First-principles data

Crystal  System  Theory  Ionisation energy [eV]
PbI2 (lead iodide)  ultrathin sheet, isotropic in-plane strain of +1%  rSCAN  6.8
AgF (silver fluoride)  ultrathin sheet, isotropic in-plane strain of +1%  HSE06  6.7